Simulation summary

Compound  Space group  System  Method  Result
La2TeSeH2  P-6m2  -  PET-MAD-S 1.6 (machine-learned potential)  volume 21.8 Å³/atom
Zr2CoNi  P2_1/m  +1% biaxial strain parallel to (001)  PBEsol  calculated energy band gap 0.00 eV
W4SeS3Te4  Cm  -  HSE06+D3(BJ)  volume 20.8 Å³/atom
Tl2PdHgBr6  C2/m  -  SevenNet-l3i5 (machine-learned potential)  minimum optical phonon frequency ω_min at the Γ point (imaginary modes negative) 10.25 cm⁻¹
Cd3Zn3S4Se2  P3m1  -  WC  CBM effective mass 0.11 m₀
Al2BiSbTe4  P2/m  -  PBEsol  volume 27.1 Å³/atom
B3As2Sb  Imm2  -  TM  volume 14.8 Å³/atom
Zr4AlC2Sb  P-6m2  -  LDA  volume 17.0 Å³/atom
PdNb2S4Se2  C2/m  -  MGGAC  electronic density of states near the Fermi level (within about 0.4 eV) 0.145 states/eV per atom
NaLuO2  I4_1/amd  -  HSE06  calculated energy band gap 5.73 eV
ZnBeSe2  I-42d  -  TASK  calculated E_g^dir 4.047 eV
Ti2TaCd  Fm-3m  -  MS-B86bl  electronic density of states near the Fermi level (within about 0.2 eV) 1.177 states/eV per atom; mean carrier speed at the Fermi energy 2.702 10⁵ m/s